DFT results

At the HSE06-D3(BJ)//r²SCAN+rVV10 level, the reaction SiH2Cl2 → SiH2Cl* + Cl* (dissociative adsorption) on adsorbate-free amorphous InGaZnO4 (simulation cell of area 1.16 nm²) (remark: not checked against measurements; one patch of a glass that a learned potential made) shows a binding energy of the reactant to the surface (negative if bound) of -1.26 eV. According to HSE06 ΔSCF on r²SCAN+rVV10 geometries, a surface Ga atom (bonded to 5 O, and to F of the adsorbate; 1.9 Å below the adsorbate-free surface's top heavy atom; Ga-O 1.88 to 2.07 Å, Ga-adsorbate F 2.14 Å) beside intact adsorbed MoF6 on OH-covered β-Ga2O3(010) (terminal hydroxyl density 5.8 nm⁻², bridging hydroxyl density 5.8 nm⁻²) (coverage = 0.73/nm2) (remark: its lab check passed, but had no case like this; at best metastable, as a reacted form is lower; a bond of the surface opens) has a Ga 2p3/2 core-level shift with respect to the substrate line of 0.10 eV.